Simulation summary

## niobium rhenium selenide (Nb3ReSe8) (Cm, monoclinic), isolated sheet, 2 layers
mBEEF results
remark: doubtful: a missing or small moment may come from starting with too little spin, or none
electronic density of states near the Fermi level (within about 0.2 eV): 0.554 states/eV per atom
largest local spin magnetic moment μ_spin: 0.000 μ_B

## barium ruthenium germanide (BaRu2Ge2) (Fddd, orthorhombic)
DFT-PBEsol results
electronic density of states near the Fermi level (within about 0.2 eV): 0.293 states/eV per atom

## Pd2In intermetallic (C2/m, monoclinic), (110)-oriented surface, 3.7 Å film
BLYP results
remark: doubtful
electronic density of states near the Fermi level (within about 0.2 eV): 0.390 states/eV per atom

## Sc5Al3 intermetallic (I4/mmm, tetragonal)
DFT (LDA) results
electronic density of states near the Fermi level (within about 0.2 eV): 1.016 states/eV per atom

## ScCr2Ga4 (I4/mmm)
PBEsol+SOC results
electronic density of states near the Fermi level (within about 0.2 eV): 0.618 states/eV per atom
largest local spin magnetic moment μ_spin: 0.282 μ_B
magnitude of the largest atomic orbital magnetic moment: 0.006 μ_B

## Mn4FePtNi4 intermetallic, slab model of the (110) surface, about 9 Å thick (on the ordered crystal's own axes), with Co for the outermost Mn
DFT-r2SCAN results
electronic density of states near the Fermi level (within about 0.2 eV): 0.408 states/eV per atom
degree of spin polarisation around E_F: -33.68 %
largest local spin magnetic moment μ_spin: 3.984 μ_B

## MgCo4Ga3 intermetallic (R-3m, rhombohedral)
DFT-PBEsol results
electronic density of states near the Fermi level (within about 0.2 eV): 0.334 states/eV per atom
Hill-averaged shear modulus G_H: 98.39 GPa
polycrystalline Young's modulus (Hill): 248.7 GPa
C11: 323.5 GPa
C12: 112.9 GPa
C13: 90.85 GPa

## HfAu4Ga (Cmmm), (100) surface, 4.9 Å film
TASK results
electronic density of states near the Fermi level (within about 0.2 eV): 0.535 states/eV per atom

## silver trifluoride (001) surface (Pnma, orthorhombic), 8.4 Å film
WC results
electronic density of states near the Fermi level (within about 0.2 eV): 0.370 states/eV per atom

## tantalum niobium silicide (TaNb4Si3) (I4/mcm, tetragonal), (101)-oriented surface, 9.0 Å film
HSEsol results
electronic density of states near the Fermi level (within about 0.2 eV): 0.398 states/eV per atom

## Sc2Ag3 intermetallic (I4/mmm, tetragonal)
DFT-PBEsol results
electronic density of states near the Fermi level (within about 0.2 eV): 0.675 states/eV per atom
Hill-averaged shear modulus G_H: 34.64 GPa
polycrystalline Young's modulus (Hill): 92.99 GPa
C11: 118.1 GPa
C12: 97.61 GPa
C13: 79.34 GPa

## TaMo intermetallic (C2/m, monoclinic), (100)-oriented surface, 11.9 Å film
DFT (LDA) results
remark: doubtful
electronic density of states near the Fermi level (within about 0.2 eV): 0.750 states/eV per atom

## VNi3 (P63/mmc)
DFT-HSE06 results
electronic density of states near the Fermi level (within about 0.2 eV): 0.506 states/eV per atom

## scandium hafnium nitride (ScHfN2) (P4/mmm, tetragonal), (110)-oriented surface, 9.0 Å film
DFT-PBEsol results
electronic density of states near the Fermi level (within about 0.2 eV): 0.190 states/eV per atom

## Ag3Cu4 (R-3m), (11-20) surface, 6.8 Å film
WC results
remark: doubtful: the k-mesh, or the interpolation on it, may be too coarse
electronic density of states near the Fermi level (within about 0.2 eV): 0.341 states/eV per atom

## LaCoC2 (Amm2)
r2SCAN+rVV10 results
electronic density of states near the Fermi level (within about 0.2 eV): 0.331 states/eV per atom
avg. Fermi velocity v_F: 1.944 10⁵ m/s